First-principles data

Ba4AgZn (space group P4/mmm), Al incorporated on the Zn sublattice, 1 in 4 by HSE06 hybrid DFT -> substitution energy 0.01 eV
TaRu2In (space group P4/mmm), Sn incorporated on the In sublattice, 1 in 8 by HSE06 hybrid DFT (remark: doubtful: it includes the strain energy of another functional's geometry) -> substitution energy 0.70 eV
AgGaTe2 (space group I-42d), Al substituting for Ag, 1 in 8 by HSE06 hybrid DFT (remark: doubtful: it includes the strain energy of another functional's geometry) -> substitution energy 1.69 eV
TiMnRuAl (space group F-43m), Mo incorporated on the Mn sublattice, 1 in 8 by PET-OMat-S (machine-learned potential) -> substitution energy 1.13 eV
ScIn3Ga4N8 (space group Pm), C incorporated on the N sublattice (site 8 of 8), 1 in 16 by DFT (PBEsol) -> substitution energy 3.17 eV
Ca2Ru2O7 (space group I41/amd), Cl substituting for O (next to 4 Ca), 1 in 28 by r2SCAN meta-GGA (remark: doubtful) -> substitution energy 0.69 eV
RhNiAl2 (space group P4/mmm), Ge substituting for Al (site 1 of 2), 1 in 12 by HSE06 hybrid DFT (remark: doubtful: it includes the strain energy of another functional's geometry) -> substitution energy 1.51 eV
MgSiO3 post-perovskite, Hf incorporated on the Mg sublattice, 1 in 12 by r2SCAN meta-GGA (remark: doubtful: two programs disagree under PBEsol) -> substitution energy 4.13 eV
Mn5Si3-type Zr5Si3, Ca incorporated on the Zr sublattice (15-fold site), 1 in 20 by r2SCAN meta-GGA -> substitution energy 1.34 eV
RuO2 (space group P42/mnm), Mo substituting for Ru, 1 in 8 by HSE06 hybrid DFT -> substitution energy -2.63 eV
Ca6Sn2NS (space group Fm-3m), Al incorporated on the Sn sublattice, 1 in 8 by DFT-LDA (remark: doubtful) -> substitution energy 1.98 eV
W3MoS5Te3 (space group Pm), N incorporated on the S sublattice (site 4 of 5), 1 in 10 by r²SCAN+D3(BJ) -> substitution energy 1.33 eV
Ga4NAs3 (space group Amm2), Si substituting for Ga (next to 2 N), 1 in 16 by r2SCAN meta-GGA -> substitution energy -0.20 eV
BaInSnH (space group P3m1), Si incorporated on the In sublattice, 1 in 9 by DFT (PBEsol) (remark: doubtful) -> substitution energy 0.54 eV
SiC2N4 (space group Pn-3m), Ni incorporated on the C sublattice, 1 in 16 by HSE06 hybrid DFT -> substitution energy 4.46 eV
Mg6Rh2Pt (space group P-3m1), Ni substituting for Rh, 1 in 8 by MS-PBEl (remark: doubtful: it includes the strain energy of another functional's geometry) -> substitution energy 1.08 eV
VCoSi (space group P63mc), W incorporated on the vanadium sublattice, 1 in 12 by GAM (remark: doubtful: it includes the strain energy of another functional's geometry) -> substitution energy 0.38 eV
PuP (space group Fm-3m), As substituting for P, 1 in 16 by r2SCAN meta-GGA (remark: doubtful: the cell isn't fully relaxed) -> substitution energy -0.52 eV
cubic BaMoO3, Si incorporated on the Mo sublattice, 1 in 8 by rev-vdW-DF2 (remark: doubtful) -> substitution energy -0.20 eV
Ag3Cu2 (space group I4/mmm), Li substituting for Cu, 1 in 10 by HSE06 hybrid DFT (remark: doubtful: it includes the strain energy of another functional's geometry) -> substitution energy -0.40 eV
Sr2Zn4InAl3 (space group C222), Li incorporated on the Zn sublattice (site 2 of 3), 1 in 12 by r²SCAN+D4 (remark: doubtful) -> substitution energy 0.48 eV
V2MoAl (space group P42/mmc), Cr incorporated on the Mo sublattice, 1 in 8 by r²SCAN+rVV10 -> substitution energy 0.48 eV
Ga2AlN2P (space group P3m1), Fe incorporated on the Ga sublattice (next to 4 N), 1 in 8 by DFT (PBEsol) -> substitution energy 1.47 eV
L12 MnNi3 (space group Pm-3m), Ga substituting for Ni, 1 in 24 by r2SCAN meta-GGA -> substitution energy -0.64 eV